First-principles data

When a Ga atom (bonded to 4 O; 3.47 Å from the defect) at an O vacancy (charge 0; the missing O was bonded to 3 Ga; nearest metals Ga at 1.4 Å, Ga at 1.7 Å, Ga at 2.4 Å, Ga at 3.5 Å and In at 3.6 Å) in amorphous In-Ga-Zn oxide (In:Ga:Zn = 1:4:1) is calculated with DFT (r2SCAN) (remark: not checked against measurements; a learned potential made the glass; with the core hole its sign may differ), the ΔE_B(Ga 1s, initial state) with respect to the pristine-film Ga average is 0.01 eV and the initial-state Ga 1s core-level binding energy shift relative to the same atom in the defect-free structure is 0.15 eV.